First-principles data

Calculations on MoO2Cl2 adsorbed on a full inhibitor layer of acetic acid (bound by AcOH → C2H3O* + O* + ½ H2; 3.9 per nm²), less one molecule per cell, on clean Mo(110) surface (lateral cell area: 1.54 nm²) with r²SCAN+rVV10 yield a closest-contact distance r_min from adsorbate Mo to surface Mo of 2.80 angstrom.